Simulation summary

compound & space group & system & method & result \\
\hline
VTe$_{2}$ (vanadium ditelluride) & P-3m1 & - & LDA+SOC & electronic DOS in a window of about ±0.4 eV centered on the Fermi energy 1.009 states/eV per atom; maximum spin magnetic moment on a single atom 1.024 μB; highest atom-resolved orbital moment m$_{L}$ in absolute value 0.016 μB \\
Fe$_{6}$RuIr & P-3m1 & (2,2) superlattice & TM & electronic DOS in a window of about ±0.4 eV centered on the Fermi energy 1.233 states/eV per atom \\
Sr$_{2}$CuO$_{3}$ (distrontium cuprate) & Immm & - & r2SCAN & electronic DOS in a window of about ±0.4 eV centered on the Fermi energy 0.122 states/eV per atom \\
Sc$_{4}$SnGeS$_{2}$ & P2/m & (1,1) superlattice & SCAN+rVV10 & electronic DOS in a window of about ±0.4 eV centered on the Fermi energy 0.576 states/eV per atom \\
CoGe (cobalt monogermanide) & Pnma & - & PBEsol & electronic DOS in a window of about ±0.4 eV centered on the Fermi energy 0.834 states/eV per atom \\
NiPtAl$_{4}$ & P4/mmm & (1,1) superlattice & LDA & electronic DOS in a window of about ±0.4 eV centered on the Fermi energy 0.409 states/eV per atom \\
LaIrPdSb$_{2}$ & P4/nmm & - & WC & electronic DOS in a window of about ±0.4 eV centered on the Fermi energy 0.445 states/eV per atom \\
NiIr2Si2 & P-3m1 & - & LDA (VWN) & electronic DOS in a window of about ±0.4 eV centered on the Fermi energy 0.456 states/eV per atom \\
Sr$_{2}$FeRuO$_{6}$ & Fm-3m & - & LDA & electronic DOS in a window of about ±0.4 eV centered on the Fermi energy 0.578 states/eV per atom; spin polarisation of the electronic states near the Fermi level 38.63 %; maximum spin magnetic moment on a single atom 3.491 μB \\
Ca$_{2}$Rh$_{2}$SiGeN$_{2}$ & P2$_{1}$/m & (2,2) superlattice & HLE17 & electronic DOS in a window of about ±0.4 eV centered on the Fermi energy 0.212 states/eV per atom \\
Zr2InN & R-3m & - & PBEsol & electronic DOS in a window of about ±0.4 eV centered on the Fermi energy 0.417 states/eV per atom \\
CdTiAlGa & Pmm2 & (2,2) superlattice & PBEsol & electronic DOS in a window of about ±0.4 eV centered on the Fermi energy 0.388 states/eV per atom; Voigt-Reuss-Hill Poisson ratio ν$_{VRH}$ 0.249; isotropic aggregate V$_{P}$ 5.414 km/s; polycrystalline transverse sound velocity 3.129 km/s; θ$_{D}$ from the mean sound velocity 406.9 K \\